{"compound": "cubic SrTiO3", "system": "calcium dopant on a strontium site, 1 out of 8", "method": "r2SCAN", "remark": "doubtful: the cell's symmetry or starting geometry may have kept it from a lower structure", "mean distance from the doped site to its 12 nearest neighbours [Å]": 2.742}
{"compound": "beta-GaS", "space_group": "#194", "system": "2D slab, layer count 4", "method": "PBE+D3(BJ)", "cleavage energy [J/m2]": 0.29}
{"compound": "Fe1 S2 Se2 Ti2", "space_group": "#12", "method": "PBEsol", "energy of formation [eV/atom]": -1.12}
{"compound": "Cr1 Mg1 O4 (110)", "space_group": "#141", "system": "9.4 Å thick layer", "method": "AM05", "remark": "doubtful", "ionization energy [eV]": 7.37}
{"compound": "Sc2InAl2N5", "space_group": "R-3m", "method": "vdW-DF-C09", "remark": "doubtful: it includes the strain energy of another functional's geometry", "energy of formation [eV/atom]": -1.54}
{"compound": "LaLuO3", "space_group": "P3m1", "method": "PBEsol", "lattice constant a [Å]": 3.748, "lattice constant c [Å]": 5.873, "density [g/cm³]": 8.412, "mean distance to the nearest neighbour [Å]": 2.270, "shortest distance between two atoms [Å]": 2.143}
{"compound": "Bi2RuFeO6", "space_group": "R3", "method": "PBEsol", "remark": "not the ground state", "lattice constant a [Å]": 5.614, "lattice constant c [Å]": 13.30}
{"compound": "Hf1 Mo1 N2 (11-20)", "space_group": "#187", "system": "5.9 Å thick layer", "method": "revPBE", "remark": "doubtful: it includes the strain energy of another functional's geometry", "surface energy [J/m2]": 2.08}
{"compound": "In1 N2 Sc1", "space_group": "#8", "method": "PET-MAD-S 1.6+D3(BJ) (machine-learned potential)", "volume [Å³/atom]": 11.8}
{"compound": "SnGeCr2Te6", "system": "sheet", "method": "PET-OMat-S (machine-learned potential)", "energy of formation [eV/atom]": -0.16}
{"compound": "B2 Ga4 P3 Sb3", "space_group": "#1", "method": "PBE+D3", "remark": "doubtful: it includes the strain energy of another functional's geometry", "energy of mixing from Ga2BP3 and Ga2BSb3 in the Cc structure [meV/atom]": 84.34}
{"compound": "Hf1 Mg1 O5 Ti1", "space_group": "#12", "method": "SevenNet-l3i5+D3(BJ) (machine-learned potential)", "energy of formation [eV/atom]": -3.18}
{"compound": "Al1 As3 Ga1 In1", "system": "thin film exposing the (11-20) face, ≈8-Å-thick layer with the outermost As substituted by Sb, indices in the ordered crystal's lattice basis", "method": "PBE", "electron affinity [eV]": 3.79}
{"compound": "Cu1 O1 (101)", "space_group": "#131", "system": "10.3 Å thick layer", "method": "LDA", "work function [eV]": 5.83, "lab value": "Cu1 O1 (C2/c): work function = 5.34 eV (photoelectric threshold of semiconductor, surface possibly not fully clean)"}
{"compound": "Ge1 Si4", "space_group": "#12", "method": "GLLB-SC", "calculated smallest direct gap [eV]": 1.371}
{"compound": "Ag1 Cr1 P2 Se6", "space_group": "#5", "system": "2D slab, 1-layer-thick film", "method": "r2SCAN", "ionization energy [eV]": 5.68}
{"compound": "Zr2Al", "space_group": "I4/mcm", "system": "neutral N interstitial, 24-atom cell, Al-rich", "method": "PBE", "defect formation energy [eV]": -2.72}
{"compound": "Al1 N2 Sc1", "space_group": "#187", "method": "LDA", "volume [Å³/atom]": 11.4}
{"compound": "Al1 Au1 Te2 (11-20)", "space_group": "#156", "system": "8.8 Å thick layer", "method": "BLYP", "ionization energy [eV]": 4.96}
{"compound": "Ga1 Hg1 O4 Sc1", "space_group": "#160", "method": "PBEsol", "lattice constant a [Å]": 3.328, "lattice constant c [Å]": 27.29, "density [g/cm³]": 7.216, "mean distance to the nearest neighbour [Å]": 2.005, "shortest distance between two atoms [Å]": 1.888}
{"compound": "Au2 Mn1 (001)", "space_group": "#139", "system": "17.2 Å thick layer", "method": "SevenNet-l3i5 (machine-learned potential)", "surface energy [J/m2]": 1.08}
{"compound": "Hf1 Si4 Ti1 (110)", "space_group": "#22", "system": "8.5 Å thick layer", "method": "MACE-MPA-0 (machine-learned potential)", "surface energy [J/m2]": 2.02}
{"compound": "Co2 Fe1 P2 W1 (100)", "space_group": "#31", "system": "5.4 Å thick layer", "method": "PBEsol", "density of states within about 0.2 eV of the Fermi level [states/eV per atom]": 0.943, "spin polarisation near the Fermi level [%]": -0.26, "largest spin moment on one atom [μB]": 1.440}
{"compound": "As5 Ga4 In1 (11-20)", "space_group": "#160", "system": "4.1 Å thick layer", "method": "PBE", "ionization energy [eV]": 5.21}